Computed values

At the HSE06 on r2SCAN+rVV10 geometries level, h-BN-like bulk Al0.67Sc0.33N (layers kept flat) with 8.33% cation-site Zn and 8.33% anion-site O substitution (0 GPa, Al28Sc16Zn4N44O4 quasirandom supercell, single configuration) (remark: not checked against measurements) shows an energy relative to the wurtzite phase of 86.1 meV per formula unit.
According to PBEsol, beryllium- and oxygen-doped cubic rocksalt Al0.75Sc0.25N (8.33% of cation sites and 8.33% of anion sites, respectively) (0 GPa, Al32Sc12Be4N44O4 quasirandom supercell, single configuration) (remark: the same calculation in r2SCAN+rVV10 missed its lab check) has an energy relative to the wurtzite phase of 86.2 meV per formula unit.
At the LDA level, rock salt Zn0.67Mg0.33O with Na on 8.33% of the cation sites and compensating vacancies on 4.17% of the O sites (stress-free, one quasi-random Zn28Mg16Na4O46 cell) (remark: the same calculation in r2SCAN+rVV10 missed its lab check) shows an energy relative to the wurtzite phase of -18.0 meV per formula unit.
At the r2SCAN level, zinc blende AlN with In on 16.7% of the cation sites and Y on 16.7% of the cation sites (stress-free, one quasi-random Al32In8Y8N48 cell) (remark: not checked against measurements) shows an energy relative to the wurtzite phase of 48.5 meV per formula unit.
According to r2SCAN+rVV10, Al-doped rocksalt ZnO with Al on 4.17% of cation sites and charge-compensating cation vacancies on 2.08% (0 GPa, Zn45Al2O48 quasirandom supercell, single configuration) (remark: this method missed its lab check) has an energy relative to the wurtzite phase of 124.8 meV per formula unit.
According to LDA, zinc blende AlN with Be on 12.5% of the cation sites and Ti on 12.5% of the cation sites (stress-free, one quasi-random Al36Be6Ti6N48 cell) (remark: not checked against measurements) has an energy relative to the wurtzite phase of 30.0 meV per formula unit.
According to r2SCAN+rVV10, zinc blende Al0.67Sc0.33N with Mg on 4.17% of the cation sites and Hf on 4.17% of the cation sites (stress-free, one quasi-random Al28Sc16Hf2Mg2N48 cell) (remark: not checked against measurements) has an energy relative to the wurtzite phase of 121.6 meV per formula unit.
At the r2SCAN+rVV10 level, layered hexagonal ZnO co-doped with 4.17 cat% Na and 4.17 cat% In, held flat (0 GPa, Zn44Na2In2O48 quasirandom supercell, single configuration) (remark: not checked against measurements) shows an energy relative to the wurtzite phase of 84.5 meV per formula unit.
At the r2SCAN+rVV10 level, Be+Ti co-substituted rocksalt AlN (cation-site fractions: 25% Be, 25% Ti) (0 GPa, Al24Be12Ti12N48 quasirandom supercell, single configuration) (remark: this method missed its lab check) shows an energy relative to the wurtzite phase of 199.9 meV per formula unit.
According to PBEsol, rock salt ZnO with S on 4.17% of the anion sites (relaxed lattice, Zn48O46S2 simulation cell) (remark: the same calculation in r2SCAN+rVV10 missed its lab check) has an energy relative to the wurtzite phase of 257.0 meV per formula unit.
At the r2SCAN level, B3-type GaN with cation-site occupancies of 25% Be and 25% Sn (0 GPa, Ga24Be12Sn12N48 quasirandom supercell, single configuration) (remark: not checked against measurements) shows an energy relative to the wurtzite phase of 15.1 meV per formula unit.
According to r2SCAN, La-doped layered hexagonal Zn0.67Mg0.33O with charge-compensating cation vacancies (La on 8.33%, vacancies on 4.17% of cation sites), layers held flat (0 GPa, Zn26Mg16La4O48 quasirandom supercell, single configuration) (remark: not checked against measurements) has an energy relative to the wurtzite phase of 80.2 meV per formula unit.